First-principles data

compound; symmetry; system; functional; result
TiFe; Pm-3m; wavelength: 633, thickness: 10; r²SCAN; "b* (yellowness/blueness) -1; CIE 1976 a,b chroma 1; solar absorptance of a flat surface 44 %; visible light transmission (VLT) at 10 nm film thickness 10 %; width of the photon-energy interval showing hyperbolic behaviour 0.00 eV; 633 nm reflectivity contrast between light polarizations 0 points"
VO2F; Cmm2; -; r²SCAN+U; formation enthalpy -2.41 eV per atom
RbGaSb4; Pnma; temperature: 300; r²SCAN+rVV10; lattice thermal conductivity along the c axis at room temperature (BTE, r2SCAN) 0.76 W/mK
Ca2Y3Te4F2; P-3m1; -; r²SCAN+rVV10, for the best-conducting or the mean polarisation; lowest plasmon excitation energy (polarization-averaged or polarized along the best-conducting direction) 1.90 eV